[DFT-PBEsol] Sn3Si2Ge [Imm2], -1.5% biaxial strain in the (001) plane: average volume per atom = 27 Å³/atom
[vdW-DF3-opt2] double perovskite ReBa2LiO6: average volume per atom = 13 Å³/atom